Calculated properties

At the r²SCAN+rVV10 on rescaled r²SCAN geometries level, N trapped at a vacancy in Ir (Fm-3m) (N next to 3 Ir, including the vacancy's formation, N taken from NH3 with release of H2) (remark: not checked against measurements) shows an E_sol (no ZPE) of 4.78 eV and a solution energy including r2SCAN zero-point energy of 4.35 eV.
According to r²SCAN ΔSCF, a Zn atom (neighbours O at 1.91, 1.94 and 2.18 Å; H at 1.61 Å; nearest metal Ga at 3.14 Å; 1.61 Å from the defect) at interstitial H (charge -1; as H on metal; nearest metals Zn at 1.6 Å, In at 1.9 Å, Ga at 2.8 Å, In at 2.9 Å and In at 2.9 Å) in non-crystalline In–Ga–Zn oxide with [In]:[Ga]:[Zn] = 1:2:1 (remark: not checked against measurements; a learned potential made the glass; usually not the lowest form at this charge; without the cell's charged background, about 0.2 eV higher per unit of positive charge) has a Zn 2p chemical shift in binding energy, referenced to the average of all Zn sites in the defect-free film of -0.10 eV.
At the rev-vdW-DF2//r²SCAN+rVV10 level, the reaction Mo(cht)(CO)3 → Mo(cht)(CO)2* + CO* (Mo(cht)(CO)3 = tricarbonyl(cycloheptatriene)molybdenum) at a full inhibitor layer of aniline (bound by aniline → C6H6N* + ½ H2; 2.6 per nm²) on clean Mo(110) (in-plane cell area 1.54 nm²) (remark: not checked against measurements; a higher saddle may lie on the way; from a constrained structure, not a true saddle; its electronic state is in doubt) shows an E_TS − E_IS, with the adsorbed state as initial state (IS) of 2.02 eV.
At the optB88-vdW//r²SCAN+rVV10 level, the reaction O-[C3H9Si]* + Ir(acac)3 → O-Ir(acac)2* + [C3H9Si]acac (Ir(acac)3 = tris(acetylacetonato)iridium) at a full inhibitor layer of (dimethylamino)trimethylsilane (bound by SiMe3(NMe2) + H* → SiC3H9* + C2H7N; 0.7 per nm²) on methylated amorphous SiO2 (a model of SiOCH), with 2.8 Si-CH3 and 1.4 OH per nm² (1.45 nm² cell) (remark: not checked against measurements; from a constrained structure, not a true saddle; one patch of a glass that a learned potential made; the slab may have a lower form) shows a transition-state energy referenced to the reactants at infinite separation of 2.81 eV.
At the transition-state theory on ωB97M-V//PBE0-D3(BJ) level, the gas-phase reaction SiHMe(OEt)2 + NH3 → SiH(NH2)(OEt)2 + CH4 (remark: not checked against measurements; the barrier from the reactants' complex may be much higher) shows a log10 of the reaction frequency per molecule (s⁻¹) in 100 Pa of co-reactant at 200 °C of -20.6, a log10 of the reaction frequency per molecule (s⁻¹) in 100 Pa of co-reactant at 300 °C of -16.8 and a log10 of the reaction frequency per molecule (s⁻¹) in 100 Pa of co-reactant at 400 °C of -14.0.
According to PBEsol, polar orthorhombic Hf0.5Zr0.5O2 (space group Pca2_1) with 12.5% of the cations replaced by Sc and 12.5% by Nb (fully relaxed, one Hf12Zr12Sc4Nb4O64 special quasirandom structure (SQS), single-domain, x_1 along the long axis and x_3 along P, with P referenced to fluorite) (remark: not checked against measurements) has an e33 piezoelectric coefficient of -1.48 C/m², an e31 piezoelectric coefficient of -2.04 C/m², an e32 piezoelectric coefficient of -1.78 C/m², an e15 piezoelectric coefficient of -0.37 C/m² and an e24 piezoelectric coefficient of 0.75 C/m².
According to harmonic transition-state theory on RPBE//rev-vdW-DF2, the surface reaction SiCl2N(C(CH3)(NCH(CH3)2))(CH(CH3)2)(ads) → SiClN(C(CH3)(NCH(CH3)2))(CH(CH3)2)(ads) + Cl(ads) on CoSi(100) with Co/Si termination has a lg(k_fwd/s⁻¹) at 200 °C of 7.2, a lg(k_fwd/s⁻¹) at 300 °C of 8.1, a lg(k_fwd/s⁻¹) at 400 °C of 8.8 and a log10 k_b (s⁻¹ per site, unit coverages) at 300 °C of 6.8.
At the r²SCAN-D4/SMD//B3LYP-D4 with no outer waters level, the aqueous conversion of [Cu(C2H2N3)(H2O)] (linear, singlet, ligand bound by 1 ring N) to [Cu(C2H3N3)(OH)] (linear, singlet, ligand bound by 1 ring N, protonated at ring N) (balanced by liquid water; ligand, in any protonation state: 1,2,3-triazole) (remark: not checked against measurements) shows a standard Gibbs free energy change at 25 °C of -3.0 kJ mol⁻¹.